Compound	Symmetry	Functional	Result
Ca2Pd2Au	No. 71	r²SCAN	electric field gradient V_zz at Ca -1.81 ×10²¹ V/m²; EFG asymmetry (Ca) 0.77; magnitude of the Ca quadrupole coupling constant 1.78 MHz; highest nuclear quadrupole resonance frequency of calcium 0.358 MHz; electric field gradient V_zz at Pd 13.9 ×10²¹ V/m²; EFG asymmetry (Pd) 0.43
CsTl2NbBr8	No. 10	r2SCAN+rVV10	electric field gradient V_zz at Nb -4.12 ×10²¹ V/m²; EFG asymmetry (Nb) 0.14; magnitude of the Nb quadrupole coupling constant 31.9 MHz; highest nuclear quadrupole resonance frequency of niobium 5.31 MHz
KBaY(BO3)2	No. 160	r²SCAN	electric field gradient V_zz at K 3.55 ×10²¹ V/m²; EFG asymmetry (K) 0.00; magnitude of the K quadrupole coupling constant 5.18 MHz; highest nuclear quadrupole resonance frequency of potassium 2.59 MHz; electric field gradient V_zz at Ba 11.2 ×10²¹ V/m²; EFG asymmetry (Ba) 0.00
CaYAuIn	No. 99	r²SCAN	electric field gradient V_zz at In -10.1 ×10²¹ V/m²; EFG asymmetry (In) 0.00; magnitude of the In quadrupole coupling constant 188 MHz; highest nuclear quadrupole resonance frequency of indium 31.3 MHz
Nd2Fe2O3Se2	No. 139	r²SCAN	electric field gradient V_zz at Fe 8.09 ×10²¹ V/m²; EFG asymmetry (Fe) 0.36; electric field gradient V_zz at Se -3.39 ×10²¹ V/m²; EFG asymmetry (Se) 0.00
Ca4Cd3In	No. 139	r²SCAN	electric field gradient V_zz at Ca -0.35 ×10²¹ V/m²; EFG asymmetry (Ca) 0.94; magnitude of the Ca quadrupole coupling constant 0.343 MHz; highest nuclear quadrupole resonance frequency of calcium 0.067 MHz; electric field gradient V_zz at In 2.15 ×10²¹ V/m²; EFG asymmetry (In) 0.00
V8MoRu2	No. 12	r²SCAN	electric field gradient V_zz at Mo 4.18 ×10²¹ V/m²; EFG asymmetry (Mo) 0.13; magnitude of the Mo quadrupole coupling constant 2.23 MHz; highest nuclear quadrupole resonance frequency of molybdenum 0.666 MHz; electric field gradient V_zz at Ru -2.37 ×10²¹ V/m²; EFG asymmetry (Ru) 0.01
LiTi8O16	No. 1	r2SCAN+U	electric field gradient V_zz at Li 0.164 ×10²¹ V/m²; EFG asymmetry (Li) 0.74; magnitude of the Li quadrupole coupling constant 0.158 MHz; highest nuclear quadrupole resonance frequency of lithium 0.086 MHz
PbGa2UCl8	No. 10	r2SCAN+rVV10	electric field gradient V_zz at Pb 14.2 ×10²¹ V/m²; EFG asymmetry (Pb) 0.93; electric field gradient V_zz at Ga 4.31 ×10²¹ V/m²; EFG asymmetry (Ga) 0.48; magnitude of the Ga quadrupole coupling constant 17.8 MHz; highest nuclear quadrupole resonance frequency of gallium 9.25 MHz
Mn4FeO8	C2/m	r2SCAN+U	electric field gradient V_zz at Fe 5.85 ×10²¹ V/m²; EFG asymmetry (Fe) 0.41
NiSO3·6H2O	R3	r2SCAN+U+rVV10	electric field gradient V_zz at Ni -0.063 ×10²¹ V/m²; EFG asymmetry (Ni) 0.00; magnitude of the Ni quadrupole coupling constant 0.247 MHz; highest nuclear quadrupole resonance frequency of nickel 0.124 MHz; electric field gradient V_zz at S -21.4 ×10²¹ V/m²; EFG asymmetry (S) 0.00
C12H12AuClF6N3P	P-1	r2SCAN+rVV10	electric field gradient V_zz at P 0.39 ×10²¹ V/m²; EFG asymmetry (P) 0.20; electric field gradient V_zz at Cl 21.3 ×10²¹ V/m²; EFG asymmetry (Cl) 0.15; magnitude of the Cl quadrupole coupling constant 42.0 MHz; highest nuclear quadrupole resonance frequency of chlorine 21.1 MHz
RaMg2As2	P-3m1	r2SCAN+rVV10	electric field gradient V_zz at As -0.42 ×10²¹ V/m²; EFG asymmetry (As) 0.00; magnitude of the As quadrupole coupling constant 3.14 MHz; highest nuclear quadrupole resonance frequency of arsenic 1.57 MHz
LaSiBO5	No. 152	r²SCAN	electric field gradient V_zz at La -21.5 ×10²¹ V/m²; EFG asymmetry (La) 0.01; magnitude of the La quadrupole coupling constant 107 MHz; highest nuclear quadrupole resonance frequency of lanthanum 23.0 MHz; electric field gradient V_zz at Si 3.94 ×10²¹ V/m²; EFG asymmetry (Si) 0.96
BaZn2Bi2	No. 62	r2SCAN+rVV10	electric field gradient V_zz at Ba 2.79 ×10²¹ V/m²; EFG asymmetry (Ba) 0.51; magnitude of the Ba quadrupole coupling constant 15.9 MHz; highest nuclear quadrupole resonance frequency of barium 8.30 MHz
CaNiBN	No. 129	r²SCAN	electric field gradient V_zz at N -1.78 ×10²¹ V/m²; EFG asymmetry (N) 0.00; magnitude of the N quadrupole coupling constant 0.877 MHz; highest nuclear quadrupole resonance frequency of nitrogen 0.658 MHz
BaNi2InSn	No. 129	r²SCAN	electric field gradient V_zz at Ba 1.40 ×10²¹ V/m²; EFG asymmetry (Ba) 0.00; magnitude of the Ba quadrupole coupling constant 7.99 MHz; highest nuclear quadrupole resonance frequency of barium 4.00 MHz; electric field gradient V_zz at In -1.57 ×10²¹ V/m²; EFG asymmetry (In) 0.00
SnBiP2	No. 166	r²SCAN	electric field gradient V_zz at P 0.24 ×10²¹ V/m²; EFG asymmetry (P) 0.00
Ca3Cu4Al2	No. 12	r²SCAN	electric field gradient V_zz at Al 2.72 ×10²¹ V/m²; EFG asymmetry (Al) 0.27; magnitude of the Al quadrupole coupling constant 9.62 MHz; highest nuclear quadrupole resonance frequency of aluminum 2.85 MHz
CaInTaO5	No. 15	r²SCAN	electric field gradient V_zz at Ca 4.98 ×10²¹ V/m²; EFG asymmetry (Ca) 0.43; magnitude of the Ca quadrupole coupling constant 4.91 MHz; highest nuclear quadrupole resonance frequency of calcium 1.03 MHz; electric field gradient V_zz at In 7.71 ×10²¹ V/m²; EFG asymmetry (In) 0.56
Ra2MoF8	No. 12	r2SCAN+U	electric field gradient V_zz at Ra 26.9 ×10²¹ V/m²; EFG asymmetry (Ra) 0.10; electric field gradient V_zz at Mo -13.7 ×10²¹ V/m²; EFG asymmetry (Mo) 0.78; magnitude of the Mo quadrupole coupling constant 7.28 MHz; highest nuclear quadrupole resonance frequency of molybdenum 2.00 MHz
Rb3FeF6	No. 225	r2SCAN+U	electric field gradient V_zz at Fe 0.00 ×10²¹ V/m²; electric field gradient V_zz at F 4.81 ×10²¹ V/m²; EFG asymmetry (F) 0.00
La2Ni3AgSn4	No. 115	r²SCAN	electric field gradient V_zz at La 4.18 ×10²¹ V/m²; EFG asymmetry (La) 0.30; magnitude of the La quadrupole coupling constant 20.8 MHz; highest nuclear quadrupole resonance frequency of lanthanum 4.43 MHz; electric field gradient V_zz at Ag -1.29 ×10²¹ V/m²; EFG asymmetry (Ag) 0.00
CrFeB	No. 69	r²SCAN	electric field gradient V_zz at Cr 2.77 ×10²¹ V/m²; EFG asymmetry (Cr) 0.15; magnitude of the Cr quadrupole coupling constant 10.0 MHz; highest nuclear quadrupole resonance frequency of chromium 5.04 MHz; electric field gradient V_zz at Fe 1.48 ×10²¹ V/m²; EFG asymmetry (Fe) 0.31
CuZn2WO6	No. 14	r2SCAN+U	electric field gradient V_zz at Cu -13.1 ×10²¹ V/m²; EFG asymmetry (Cu) 0.10; magnitude of the Cu quadrupole coupling constant 69.4 MHz; highest nuclear quadrupole resonance frequency of copper 34.8 MHz; electric field gradient V_zz at Zn -4.02 ×10²¹ V/m²; EFG asymmetry (Zn) 0.70
CeRh3B2	No. 191	r²SCAN	electric field gradient V_zz at Rh -2.72 ×10²¹ V/m²; EFG asymmetry (Rh) 0.01; electric field gradient V_zz at B -0.13 ×10²¹ V/m²; EFG asymmetry (B) 0.00; magnitude of the B quadrupole coupling constant 0.131 MHz; highest nuclear quadrupole resonance frequency of boron 0.065 MHz
zirconium dioxide	No. 137	r²SCAN	electric field gradient V_zz at Zr 5.98 ×10²¹ V/m²; EFG asymmetry (Zr) 0.00; magnitude of the Zr quadrupole coupling constant 25.4 MHz; highest nuclear quadrupole resonance frequency of zirconium 7.63 MHz; electric field gradient V_zz at O 0.86 ×10²¹ V/m²; EFG asymmetry (O) 0.05
BiCuIn4Se8	No. 160	r2SCAN+rVV10	electric field gradient V_zz at Bi -4.39 ×10²¹ V/m²; EFG asymmetry (Bi) 0.00; magnitude of the Bi quadrupole coupling constant 44.8 MHz; highest nuclear quadrupole resonance frequency of bismuth 7.47 MHz; electric field gradient V_zz at Cu -0.98 ×10²¹ V/m²; EFG asymmetry (Cu) 0.00
Ba3Zn2In2	No. 12	r²SCAN	electric field gradient V_zz at Zn 6.34 ×10²¹ V/m²; EFG asymmetry (Zn) 0.45; magnitude of the Zn quadrupole coupling constant 18.7 MHz; highest nuclear quadrupole resonance frequency of zinc 5.41 MHz; electric field gradient V_zz at In 13.3 ×10²¹ V/m²; EFG asymmetry (In) 0.55
Ca2NpS4	No. 55	r²SCAN	electric field gradient V_zz at Ca 1.70 ×10²¹ V/m²; EFG asymmetry (Ca) 0.60; magnitude of the Ca quadrupole coupling constant 1.68 MHz; highest nuclear quadrupole resonance frequency of calcium 0.346 MHz
Ta3In	P4/mmm	r²SCAN	electric field gradient V_zz at In -3.83 ×10²¹ V/m²; EFG asymmetry (In) 0.00; magnitude of the In quadrupole coupling constant 71.6 MHz; highest nuclear quadrupole resonance frequency of indium 11.9 MHz
Cs3Cr2I9	R-3c	r2SCAN+U+rVV10	electric field gradient V_zz at Cs 3.27 ×10²¹ V/m²; EFG asymmetry (Cs) 0.04; magnitude of the Cs quadrupole coupling constant 0.271 MHz; highest nuclear quadrupole resonance frequency of cesium 0.058 MHz; electric field gradient V_zz at Cr -0.005 ×10²¹ V/m²; EFG asymmetry (Cr) 0.00